Li$_2$TiO$_2$ (space group P6$_3$/mmc, no. 194), start: r²SCAN / GW (G₀W₀@r²SCAN) / computed energy band gap: 1.62 eV
Lu$_4$C$_3$ (space group I$\bar{4}$3d, no. 220), temperature: 300, carriers: electrons, doping: 19 / r²SCAN / effective polar optical phonon energy: 38 meV / longitudinal elastic stiffness given to AMSET: 158 GPa
CaOs$_3$PtSb$_{12}$ (space group R$\bar{3}$, no. 148), (02$\bar{2}$1) slab / r²SCAN (remark: may be polar) / E$_{surf}$: 0.96 J m-2
Fe$_5$RhO$_9$ (space group P3c1, no. 158) / r²SCAN with the gap of HSE06, with independent particles / k$_{film}$(193 nm): 1.37 / Re(ñ) of the film at 193 nm: 1.93
SrNb$_2$Se$_4$ (space group Pbcm, no. 57), temperature: 600, bands: hse06, carriers: holes, doping: 19 / strained cells' levels (r²SCAN, without spin-orbit coupling) / deformation potential constant for holes: 2.8 eV
LiPtAl$_2$ (space group Fm$\bar{3}$m, no. 225) / r²SCAN / magnetic moment: 0.00 Bohr magnetons per atom
pyrite-type MgTe$_2$ / r²SCAN+rVV10 / magnetic moment: 0.00 Bohr magnetons per atom
In3Al5O12 (space group Ia-3d), temperature: 300 / r²SCAN / lattice thermal conductivity κ$_L$ in the c direction at 300 K from the phonon BTE with the r2SCAN functional: 3.38 W/m·K
ZnBe$_2$Se$_3$ (space group P3m1, no. 156) / r²SCAN / magnetic moment: 0.00 Bohr magnetons per atom
Nb6GaAl (space group Pm-3) / r²SCAN / density: 7.86 g/cm3 / ΔE vs. competing phases: 37 meV per atom / E$_{coh}$: 5.84 eV atom⁻¹ / density of states at the Fermi level: 1.43 per eV per atom
InSbS (space group Pnma, no. 62) / HSE / computed energy band gap: 1.45 eV
Bi$_2$S$_5$ (space group C2, no. 5) / r²SCAN+D4 / magnetic moment: 0.00 Bohr magnetons per atom
AlSbTeS$_2$ (space group Cmc2$_1$, no. 36) / r²SCAN, static, by perturbation theory / static Kurtz–Perry coefficient d$_{KP}$: 32.90 pm/V / largest zero-frequency second-harmonic coefficient d for co-polarized fields: 39.69 pm/V
BaBOF$_3$ (space group P2$_1$/c, no. 14) / rev-vdW-DF2 / magnetic moment: 0.00 Bohr magnetons per atom
LiLa$_3$Y$_3$Al$_3$Se$_{14}$ (space group P3, no. 143) / Meep, on r²SCAN+rVV10 with the gap of HSE06 / flat-lens zone efficiency at λ = 532 nm: 80 %
HfSiOTe$_3$ (space group Cmmm, no. 65) / r²SCAN, harmonic / r2SCAN-calculated lowest optical vibrational frequency at Γ (minus sign for imaginary modes): 43 cm^-1 / highest Γ-point phonon frequency without LO-TO splitting (r2SCAN): 791 cm^-1 / lowest cell-doubling phonon frequency (r2SCAN, negative if imaginary): 20 cm^-1 / frequency of the leading phonon instability in r²SCAN (negative, 0 if no mode is unstable): 0 cm^-1 / max. phonon freq. (r2SCAN): 811 cm^-1 / average phonon frequency (r2SCAN): 183 cm^-1